- Mg2La3Ag (P4/mmm): r2SCAN mean density of states in a window of roughly ±0.4 eV centred on E_F 0.989 states/eV per atom
- SrRuP2O8 (C2/m), N substituting for O (site 1 of 3), 12.5% N: r2SCAN cell length a 7.934 angstrom, b-axis lattice constant 5.230 angstrom, c-axis length 7.509 angstrom, d_avg (doped site to nearest atom) 1.675 angstrom, volume change per atom 0.925 %
- tetragonal ordered Ta₀.₅Nb₂.₅Ir (P4̄m2): optB88-vdW mean density of states in a window of roughly ±0.4 eV centred on E_F 0.750 states/eV per atom
- (110) monoclinic Rb₃BAs₂ surface (C2/c), 13.0-Å-thick slab: PBEsol valence band maximum below the vacuum level 2.74 eV
- (110) cubic AlCoIrHf surface (F4̄3m), 8.7-Å-thick slab: HISS net spin moment 0.28 Bohr magnetons per atom
- indium(III) phosphide, slab cut parallel to the (100) plane, about 14 Å thick, with antimony in place of the outermost phosphorus: HISS computed direct band gap 1.042 eV
- orthorhombic Zn₄Mg₄SeTe₇ (Pmm2): HSE06 G_VRH 18.01 GPa, Young's modulus (Voigt–Reuss–Hill average) 47.41 GPa, mixing energy relative to Mg₈SeTe₇ and Zn₈SeTe₇ in the Pmm2 structure 14.70 meV per atom, ν_VRH 0.316, longitudinal wave velocity of the polycrystalline aggregate 3.844 km s⁻¹, transverse acoustic velocity v_T in polycrystalline form 1.994 km s⁻¹
- CuZn3Ga (Cmcm), (100) surface, 8.6 Å film: r2SCAN computed electronic band gap 0.00 eV
- LaY2In9 (P4/mmm), Pb substituting for In (site 3 of 4), 1 in 18: LDA (remark: doubtful: it includes the strain energy of another functional's geometry) substitution energy 0.26 eV
- TiNbMo (P3m1), Ta substituting for Mo, 1 in 9: MACE-MPA-0 (machine-learned potential) substitution energy 0.36 eV
- (101̄0) hexagonal InCuCa surface (P6̄2m), 12.7-Å-thick slab: HSE06 work function Φ 2.82 eV
- Li3Sb (Immm): GW (G0W0 from HSE06) computed electronic band gap 1.31 eV; vs experimental value: Li3Sb (hexagonal, P63/mmc): band gap 1.0 eV (n-type)
- tetragonal Ga₄NPAs₂ (I4̄2m): PBEsol formation energy from the elements -0.28 eV/atom
- tetragonal GaZn₂Ir₄Mg (P4/mmm), gallium-site germanium, 1 in every 4 substituted: r2SCAN substitution energy -0.02 eV
- orthorhombic HfZnN₂ (Fdd2): PBEsol (remark: doubtful: it relaxed to a cell whose proportions differ from the given one's by over 8%) lowest photon energy hν with α ≥ 10 μm⁻¹ 3.445 eV, reflectance at 589 nm 23.46 %, index of refraction at 589 nm 2.879, Im(ñ) at 589 nm 0.000, index of refraction at 193 nm 1.979, Im(ñ) at 193 nm 2.331
- orthorhombic Ni₄MnCr (Amm2): MACE-MPA-0 (machine-learned potential) Debye temperature (elastic) 433.7 K